Within PET-OMat-S (machine-learned potential), NiAuAg4 (P4/mmm) is found to have a lowest optical phonon at the zone centre (negative if imaginary) of 64.16 cm⁻¹.
Within r²SCAN, InNi₂Ta (P4/mmm, tetragonal) (lattice fixed to that of AlTaNi₂) is found to have a mean distance to the nearest neighbour of 2.570 Å and a mean distance from the In site to its 8 nearest neighbours of 2.569 Å.